Cr(BF4)F [C2/c]
functional: r²SCAN+U
mean on site force constant (Cr): 227 N/m
mean on site force constant (B): 587 N/m
mean on site force constant (F): 206 N/m